* adsorbate-free hexagonal La2O3(0001), C atom (in C2H6N; bonded to 3 H and N, and to La of the surface) of the adsorbed product of the step SiMe3(NMe2) → SiMe3* + NMe2*, surface coverage 0.83 nm⁻²: HSE06 ΔSCF on r²SCAN+rVV10 geometries (remark: not checked against measurements; the product may have lower forms; a little less sure, as it converged slowly) C 1s core-level shift (CLS) from the C site with 3 H and one N as nearest neighbors in an isolated DMATMS molecule -0.83 eV
* a-InGaZnO4, reaction Ga-O + H2 → Ga-H + H-O of one molecule with one Ga-O bond, at one 2.13 Å bond picked for a low transition state, with the attacked Ga bonded to 5 O, and the leaving O to 2 Zn, 1 In and 1 Ga at angles of 93°, 121° and 129° to the bond, with the molecule beside it, before it reacts: r²SCAN+rVV10 (remark: a learned potential made the glass) Ga–O distance for the scissile bond (attacked to departing atom) 2.25 angstrom, Ga···H separation of the attacked centre and the guest molecule's attacking atom 2.62 angstrom, H(attacking)–H(transferred) distance 0.76 angstrom, r(leaving O···transferred H) 2.35 angstrom
* gaseous W(CO)4(PF3)⁺, doublet, cation of: tetracarbonyl(trifluorophosphine)tungsten: ωB97X-D3(BJ) maximum Hirshfeld spin population on a single CO ligand 0.15, Hirshfeld spin population on the trifluorophosphine ligand 0.04
* Ni atom occupying an interfacial Si site in the NiSi2(111)/3C-SiC(111) coincidence structure (both slabs Si-terminated), Γ = 1/1.13 nm⁻² (antisite atoms), 9:13 surface-cell registry, azimuthal rotation 13.9°, SiC strained 2.9% and 2.9%: r²SCAN (remark: this method missed its lab check; an idealized interface, with no sites tried inside the SiC; the conductor would break within itself first) Rice–Wang ΔW per antisite atom segregated to the NiSi2 fracture surface (negative if embrittling) -0.20 eV, change in the work of separation per unit area, antisite atom on the NiSi2 fracture surface -0.03 J m-2
* the gas-phase dissociative ionization e⁻ + ReO(OH) → Re(OH)⁺ + O + 2 e⁻: ωB97M-V//ωB97X-D3(BJ) (remark: not checked against measurements) thermodynamic threshold (T = 0 K) 14.48 eV
* NbAl3 (space group I4/mmm), (103) surface, outer planes as cut: Al/Nb/Al/Al at depths of 0.0/0.6/1.2/1.7 Å, axes: 3.8 × 3.8 × 8.6 Å: optB88-vdW//rev-vdW-DF2 (remark: not checked against measurements) work function Φ 4.50 eV
* polar Pca2₁ phase of Hf0.5Zr0.5O2 with 6.25 cat.% Sc and compensating vacancies on 1.56% of O sites, (001) film, in-plane biaxial strain +1%, a single quasi-random Hf15Zr15Sc2O63 configuration, best (lowest) unconstrained path found for reversing P in 32 f.u.: HSE06 on r²SCAN+rVV10 geometries (remark: not checked against measurements; the path passes a structure below both polar states) energy barrier to polarisation reversal, ΔE_b 11.7 meV per formula unit
* rhombohedral YOF (space group R-3m), interstitial Ru: r²SCAN with HSE06 band edges (remark: a lower state may be missing; less sure for a partly filled d or f shell; an unsure finite-size correction; the host's gap may be too narrow) (+3/+2) thermodynamic transition level above the valence band edge 2.02 eV, (+3/+2) thermodynamic transition level below the conduction band edge 4.62 eV
* first transition state in the aqueous cleavage of the Si-C bond of Si(OH)2F-CH3 (a cluster model of a low-k organosilicate) by HF, 3 further explicit waters, etchant at 1 mol/L, associative path; at this point: Si-F forms and H transfer: ωB97M-V/SMD//B3LYP-D4 Wiberg bond order between the central Si and the leaving C 0.79, IAO atomic charge at the Si centre 1.87 e, IAO charge on the leaving C -0.94 e, Si-F WBO (bond being formed) 0.22
* wurtzite ZnO (space group P63mc), As on Zn's site, charge +2, spin 1/2, about C3v symmetry, nucleus: As with 4 O at 1.79 to 1.86 Å, part of the defect and with the most spin: r²SCAN on HSE06 geometries (remark: this charge is never the stable one) quadrupole coupling constant e²qQ/h of ⁷⁵As -19.5 MHz, Voronoi atomic spin population ρ 0.206 electrons
* a-HfO2, reaction Hf-O + CH3OH → Hf-OCH3 + H-O of one molecule with one Hf-O bond, for one representative 2.2 Å Hf–O bond, attacked Hf coordinated by 8 O, leaving O by 3 Hf, at 103° and 144° to the breaking bond: r²SCAN on r²SCAN+rVV10 geometries (remark: not checked against measurements; a learned potential made the glass; other bonds change too; the search is unsure in glasses with a metal) pre-reaction complex (PRC) formation energy from the free gas molecule and the empty glass host 2.82 eV
* Si–N bond cleavage by aqueous HF2⁻ in the silicon nitride cluster model Si(OH)3-NHSiF3, explicit solvation by 3 further H2O, 1 mol dm⁻³ etchant, by an associative mechanism: PBE0-D3(BJ)/SMD//B3LYP-D4 (remark: this method missed its lab check; a lower path may exist; ωB97M-V's Si-N barriers are far below those from measured etch rates) Gibbs free energy barrier at 25 °C (largest rise from the reactants or any preceding minimum) 75.2 kJ/mol, lg(k/s⁻¹) per bond from Eyring theory at 25 °C and c(etchant) = 1 mol/L -0.4
* tungsten silicide WSi2 (space group I4/mmm), 1/2[1-11](110) slip, glide-plane interlayer distance 2.20 Å, compressed 3% perpendicular to the slip plane, enthalpy at that constant normal stress: LDA on r²SCAN geometries (remark: not checked against measurements) unstable stacking-fault energy, also relaxed sideways 2261 mJ/m²
* RuAl (space group Pm-3m), interstitial H, most stable site, H next to 2 Ru and 2 Al: r²SCAN lowest of the three local vibrational mode energies of H (host atoms fixed) 132 meV, second-lowest of the three local vibrational mode energies of H (host atoms fixed) 134 meV, highest vibrational mode energy ħω of H (host atoms fixed) 227 meV
* non-crystalline In–Ga–Zn oxide with [In]:[Ga]:[Zn] = 2:1:1, O atom (bonded to 3 In and 1 Zn; 3.76 Å from the defect) at interstitial H (charge +1; as a hydroxyl; nearest metals Ga at 2.5 Å, In at 2.6 Å, In at 2.6 Å, Zn at 2.8 Å and In at 2.9 Å): HSE06 on r²SCAN geometries (remark: such values missed their lab check; a learned potential made the glass; the sign means little, as η is near 1) ¹⁷O C_Q -1.60 MHz
* non-crystalline In–Ga–Zn oxide with [In]:[Ga]:[Zn] = 1:3:6, O atom (bonded to 1 Ga and 3 Zn; to 2 Ga and 2 Zn without the defect; 3.35 Å from the defect) at interstitial H (charge +1; as a hydroxyl; nearest metals Zn at 2.4 Å, Ga at 2.4 Å, Ga at 2.5 Å, Ga at 2.5 Å and Zn at 2.6 Å): r²SCAN (remark: such values missed their lab check; a learned potential made the glass; includes a lasting rearrangement of the glass; the sign means little, as η is near 1) ¹⁷O C_Q 2.03 MHz, EFG tensor asymmetry 0.97